Simulation summary

crystal; symmetry; system; functional; remark; result
Bi6IrO12; R-3; (11-20) surface; DFT (r2SCAN); -; surface energy 0.30 J/m²
InGa2N3; Cmc2_1; -; the Bethe-Salpeter equation for an X-ray absorption spectrum (on r2SCAN's bands); at one of N's 2 sites; cross-section at the first peak of the N K edge by the Bethe-Salpeter equation 2.41 Mb
AuIn3O6; P-1; -; hybrid DFT (HSE06); -; calculated band gap 2.65 eV
Sr3Ga3TaSi2O14(12-31); P321; -; DFT (r2SCAN); -; surface energy 1.33 J/m²